First-principles data

compound; symmetry; case; theory; remark; result
CoSi2; Fm-3m; cleavage through a sheet of Sn on Si sites in the (111) plane, fluorite-type structure, 2.05 Sn per nm² or 1 per 4 primitive cells of the plane, neutral cell, cut between atomic planes 1.53 Å apart, with Si outermost on both sides; r2SCAN+rVV10 on r2SCAN geometries; not checked against measurements; "change in relaxed work of separation per Sn atom (bulk-to-surface segregation energy, negative if embrittling) -1.81 eV; change in relaxed work of separation ΔW_sep/W_sep,0 relative to the pure crystal -15.4 %; Griffith work of fracture after relaxation (both fracture surfaces together) 3.25 J m⁻²"
Rh; #225; (111) cleavage with Sn replacing Rh atoms at the fracture plane, tin sheet concentration 4.0/nm², equivalent to 1 in every 4 primitive planar cells, neutral supercell, split at an interlayer distance of 2.19 Å; PBEsol on rescaled r2SCAN geometries; the same calculation in r2SCAN missed its lab check; "change in relaxed work of separation per Sn atom (bulk-to-surface segregation energy, negative if embrittling) -1.33 eV; change in relaxed work of separation ΔW_sep/W_sep,0 relative to the pure crystal -17.6 %"